1. MgNiScO₄ (P2/c, #13): the learned potential PET-OMATPES, at its own relaxed structure and not DFT's mean atomic volume of the MLFF-optimized structure 10.75 Å3/atom, ML-potential energy of formation for structures optimised with the same potential -2.390 eV atom⁻¹, ML-potential decomposition energy (negative if stable, all structures relaxed with the same potential) 215 meV per atom
2. NbCo₂CdP₃ (Pm, #6): r2SCAN+rVV10 volume 14.9 Å3/atom
3. Sc₂Ge (P4/nmm, #129): r²SCAN (remark: the magnetic order is undecided) largest atomic magnetic moment 0.06 μB, Js 0.02 T, spin polarization ratio at the Fermi energy (absolute value) 12 %, lowest energy among non-FM spin configurations, referenced to FM 1 meV per magnetic atom
4. TiTa2Cr6 (I41/amd): r²SCAN volume 13.5 Å3/atom
5. LaNbSe4 (P2/c): r2SCAN+rVV10 volume 23.7 Å3/atom
6. Zr₃Ta₂N₄ (P6₃/mmc, #194), (101̄7) surface plane: PBEsol workfunction 3.48 eV
7. Cu₂Ru₂O₅ (P4/mmm, #123): r²SCAN magnetization M 0.00 μB per atom
8. FeBeSi (Fdd2): r²SCAN mass density 5.38 g/cc, E_hull (compound itself excluded from the hull) -11 meV per atom, cohesive energy of the solid 4.65 eV atom⁻¹ [experiment: FeBeSi (Γ): density = 5.13 g/cm³]
9. Ca3AsN (Pnma): r²SCAN bulk modulus K 65 GPa
10. GaTiO₃ (C2/m, #12): r2SCAN+U magnetization M 0.00 μB per atom
11. Ru3Sn (Pmmn): r²SCAN bulk modulus K 241 GPa
12. L11 PtCu (R3̄m, #166), (022̄1) surface plane: r²SCAN workfunction 5.17 eV